- InGa$_{2}$AlSb$_{4}$ (space group #38): PBEsol+D3(BJ) (remark: doubtful: it includes the strain energy of another functional's geometry) mixing energy relative to In$_{3}$AlSb$_{4}$ and Ga$_{3}$AlSb$_{4}$ in the Amm2 structure 9.937 meV per atom